DFT results

1. N₂H₄* → 2 NH₂* reaction on the (111) facet of Ir carrying 1.2 EtCp ligands per nm², 1.61 nm² of surface per periodic cell: optB88-vdW//rev-vdW-DF2 (remark: the same calculation in rev-vdW-DF2 missed its lab check on clean surfaces' barriers) forward barrier Ea,fwd, referenced to the adsorbed reactant 0.35 eV, reverse activation energy relative to the separately adsorbed products 1.39 eV
2. splitting of HCOOH* into HCO* and OH* on the (101̄5) face of ruthenium with preadsorbed oxygen at 8.9 × 10¹⁴ cm⁻², 1.35 nm² of surface per periodic cell: RPBE//rev-vdW-DF2 (remark: the barrier may be too high, as the path starts above the reactants' lowest state; the layer rearranges into a higher form than its reference, and a lower one may exist; the search may have missed a lower arrangement of the layer) forward barrier Ea,fwd, referenced to the adsorbed reactant 1.59 eV, ΔETS relative to the clean surface (gas-phase reference for both) 1.44 eV